r2SCAN molecular dynamics predicts that the recoil ejection of F from the surface of surface obtained by adding 10.7 F atoms per nm² to bare Mo(110) (outermost surface F, 2-fold coordinated to Mo, one run after a 5.576 eV kick straight out along the normal, lateral cell area 0.84 nm², 0 K) has an outward normal displacement of F at t = 7.44 fs of 0.54 angstrom, an outward normal displacement of F at t = 16.38 fs of 1.06 angstrom, an outward normal displacement of F at t = 25.77 fs of 1.50 angstrom, an outward normal displacement of F at t = 40.13 fs of 2.03 angstrom and an outward normal displacement of F at t = 57.38 fs of 2.57 angstrom.